First-principles data

Compound  Space group  Method  Mean bond length between the Ge site and its 6 nearest neighbours [Å]
monoclinic ordered Ge₀.₅Sn₀.₅SSe  Cm  r2SCAN+D3(BJ)  2.513